Calculated properties

With GGA-PBEsol, we obtain for randomly placed Al vacancies in IrAl (Pm-3m) (6.1 per 100 lattice sites, or 12% of the Al sites) a crystallographic density Dx of 13.8 g/cm^3 and a volumetric strain with respect to the ideal crystal with an equal number of sites (error bar of at least 0.5 percentage points) of -3.2 %.
With GGA-PBEsol, we obtain for randomly placed interstitial O atoms in NbSi2 (P6222) (5.8 per 100 lattice sites) a crystallographic density Dx of 5.63 g/cm^3 and a volumetric strain with respect to the ideal crystal with an equal number of sites (error bar of at least 0.5 percentage points) of 3.4 %.
Calculations on solid Cu2(C5H10NSe2)4 (C5H10NSe2 has SMILES CCN(CC)C(=[Se])[Se-]) (molecular crystal, space group P21/c, 2 formula units per primitive cell) with rev-vdW-DF2 yield a mass per unit volume of 2.233 g/cm^3 and a unique-axis cell parameter of 10.840 angstrom.
With rev-vdW-DF2, we obtain for solid Ru(C5Me5)(C6H9O) (C6H9O has SMILES C=C(C)C=C(C)[O-]) (molecular crystal, space group P212121, 4 formula units per primitive cell) a mass per unit volume of 1.526 g/cm^3, a shortest lattice parameter of 10.420 angstrom, an intermediate lattice parameter of 11.058 angstrom and a longest lattice parameter of 12.592 angstrom.
Calculations on solid In(C17H32N3)(Me)2 (C17H32N3 has SMILES CCN(CC)C(=NC1CCCCC1)[N-]C1CCCCC1) (molecular crystal, sp. gr. C2/c, Z(primitive) = 2, assumed isotypic with the Al analogue) with rev-vdW-DF2 (remark: the real compound may be bridged, and far less volatile) yield a mass per unit volume of 1.324 g/cm^3 and a unique-axis cell parameter of 10.482 angstrom.
With r2SCAN+rVV10, we obtain for tetragonal (P42/nmc) ZrO2 with S on 6.25% of the anion sites (Zr₃₂O₆₀S₄ cell at its equilibrium lattice parameters) (remark: the tetragonal cell is distorted, and is tetragonal only on average) a volumetric mass density of 5.833 g/cm^3 and an effective polar phonon frequency ω_eff of 252 cm⁻¹.
With r2SCAN+rVV10, we obtain for monoclinic (P21/c) HfO2 with Er on 6.25% of the cation sites and compensating vacancies on 1.56% of the O sites (clamped to the polar phase's (111) plane at -2% biaxial strain, in its own lowest orientation, one quasi-random Hf30Er2O63 cell) (remark: the monoclinic phase is strongly distorted) a volumetric mass density of 10.138 g/cm^3 and an effective polar phonon frequency ω_eff of 300 cm⁻¹.
With r2SCAN+rVV10, we obtain for polar orthorhombic (Pca21) HfO2 with Al on 12.5% of the cation sites and compensating vacancies on 3.12% of the O sites, with the dopants clustered on neighbouring sites (stress-free, Hf28Al4O62 cell) a volumetric mass density of 9.690 g/cm^3 and an effective polar phonon frequency ω_eff of 314 cm⁻¹.